Calculated properties

HSE06 run on B7P2As3Sb2 [R3m] finished: formation energy = 0.00 eV/atom
PBEsol+D3 run on ordered CdS0.75Te0.25 [P-4m2] finished: formation energy = -0.58 eV/atom
optB88-vdW run on Zr2PdAu3 [P4mm] finished: formation energy = -0.68 eV/atom
PBEsol run on LaPd5P [P4/mmm] finished: formation energy = -0.68 eV/atom
r²SCAN run on VRh2Pd [P4/mmm] finished: formation energy = -0.30 eV/atom
PBEsol run on ordered Mg0.5Cd0.5S [Pm] finished: formation energy = -0.91 eV/atom
LDA run on Ba2ScSbO6 [Fm-3m] finished: formation energy = -3.13 eV/atom
PBEsol run on SrMgF4 [I41/a] finished: formation energy = -3.69 eV/atom
PBEsol run on MgLa2 [P4/mmm] finished: formation energy = -0.05 eV/atom
BEEF-vdW run on FeNi3S4 [P-43m] finished: formation energy = -0.43 eV/atom
rSCAN run on SnPb3Se2Te2 [Fmm2] (remark: doubtful: it includes the strain energy of another functional's geometry) finished: formation energy = -0.49 eV/atom
MACE-MPA-0 (machine-learned potential) run on Co3AgC [Pm-3m] finished: formation energy = 0.23 eV/atom